First-principles data

Crystal; Space group; Functional; Result
Y8SnGe3Te4; R-3m; r2SCAN+rVV10; "closest Y–Ge contact distance 2.91 Å; closest Y–Sn contact distance 2.99 Å; closest Y–Te contact distance 3.10 Å"
CuAu5Ga4; C2/m; r²SCAN; "closest Cu–Ga contact distance 2.47 Å; closest Au–Ga contact distance 2.57 Å"